Calculated properties

Compound & Case & Method & Remark & Position of the +2/+1 level above the valence-band top of orthorhombic Hf$_{0.5}$Zr$_{0.5}$O$_2$ [eV] \\
\hline
O vacancy near the o-Hf$_{0.5}$Zr$_{0.5}$O$_2$(100)/a-Al$_2$O$_3$ interface & 5.9 Å into the orthorhombic Hf0.5Zr0.5O2 from interface 1, at a site bonded to 1 Hf + 2 Zr & r2SCAN & one site in one model; a metastable level in HSE06; the defect moves or rebonds away from this site; the same calculation in HSE06 missed its lab check & 4.04 \\